DFT results

crystal & symmetry & theory & V/N [Å3/atom] \\
\hline
LaNiPH$_{2}$ & P6$_{3}$/mmc & r²SCAN & 12 \\